DFT results

Task: estimate the r2SCAN meta-GGA result for Y6ZnSe2S3 (space group C2/m).
Answer: states at the Fermi level 0.34 per eV per atom

Task: estimate the r2SCAN+rVV10 result for AgInTeS (space group I2$_1$2$_1$2$_1$, no. 24).
Answer: density 5.59 g/cm³

Task: estimate the r2SCAN+rVV10 result for PdBi$_2$ (space group Fm-3m, no. 225).
Answer: nearest neighbours (Pd–Bi) 2.93 Å

Task: estimate the r2SCAN meta-GGA result for Cu$_7$Au$_4$Ge (space group P-1, no. 2).
Answer: energy of formation 0.0 eV per atom

Q: What does r2SCAN meta-GGA give for Ni$_3$Ge$_4$ (space group C2/m, no. 12)?
A: The bulk modulus is 140 GPa.

Q: What does r2SCAN meta-GGA give for V$_2$RhAl$_2$ (space group I4/mmm, no. 139)?
A: The resistivity times mean free path along worst axis is 28.8 ×10⁻¹⁶ Ω m².

Task: estimate the r2SCAN meta-GGA result for trigonal sodium lithium iridium chloride NaLiIrCl6 (space group P-31c).
Answer: mean spins with what they induce (Ir) 0.99 μB

Task: estimate the r2SCAN meta-GGA result for MgAg3Al2 (space group P63/mmc).
Answer: reflectance (450 nm) 74 %, reflectance (550 nm) 70 %, reflectance (633 nm) 71 % and reflectance (650 nm) 71 %

Task: estimate the r2SCAN meta-GGA result for CaLa$_2$NiPt$_8$ (space group R-3m, no. 166).
Answer: field gradient Vzz (Ca) 4.36 ×10²¹ V/m², field gradient's asymmetry (Ca) 0.00, quadrupole coupling size (Ca) 4.30 MHz, highest NQR line (Ca) 0.921 MHz, field gradient Vzz (Ni) -1.40 ×10²¹ V/m² and field gradient's asymmetry (Ni) 0.00

Q: What does r2SCAN meta-GGA give for BaPd$_2$Ga$_2$ (space group I4/mmm, no. 139)?
A: The mean Bader charge (Ba) is 1.27 e, the mean Bader charge (Pd) is -0.91 e and the mean Bader charge (Ga) is 0.28 e.

Q: What does HSE06 hybrid DFT give for C$_{14}$H$_{14}$Cl$_2$CuN$_2$O (space group P2$_1$, no. 4)?
A: The sizes of the largest moments within atomic spheres (Cu) is 0.71 μB.

Task: estimate the r2SCAN+rVV10 result for KTl2Pb2Br7 (space group Imm2).
Answer: energy of formation -1.1 eV per atom

Task: estimate the r2SCAN+U result for manganese(III) fluoride (MnF$_3$) (space group Pm-3m, no. 221).
Answer: interband ε2 (3 eV) 0.03 and interband ε2 (5 eV) 0.06

Q: What does r2SCAN meta-GGA give for TiW (space group Pmmn)?
A: The elastic constant (C44) is 69.9 GPa, the elastic constant (C55) is 85.0 GPa and the elastic constant (C66) is 62.1 GPa.

Q: What does r2SCAN+rVV10 give for C$_{15}$H$_{12}$BrClN$_2$O$_3$ (space group Cc, no. 9)?
A: The electrons per atom (filled shells, C 2p) is 2.6, the band centre from the valence band top (filled shells, C 2p) is -5.11 eV, the electrons per atom (filled shells, H 1s) is 0.6, the band centre from the valence band top (filled shells, H 1s) is -6.07 eV, the electrons per atom (filled shells, O 2p) is 4.5 and the band centre from the valence band top (filled shells, O 2p) is -4.27 eV.

Q: What does r2SCAN shifted to the HSE06 gap give for Tl3Pu2TiS6 (space group C2/m)?
A: The theoretical onset above band gap is 0.05 eV, the onset of direct absorption at 10 per μm is 2.00 eV, the direct absorption at 589 nm is 19 per μm and the efficiency of an ideal solar cell 0.5 μm thick by direct absorption is 26.0 %.